CaCl2Cs2I2 (I4/mmm) was studied in r²SCAN (remark: doubtful: the cell and its end members may not have kept one structure), where its mixing energy relative to Cs2CaI4 and Cs2CaCl4 in the I4/mmm structure equals 76.97 meV per atom.